We ran MS2 on Ag4Bi3SbO4S4 (I4mm) (remark: doubtful: it includes the strain energy of another functional's geometry) and found that its heat of formation is -0.65 eV/atom.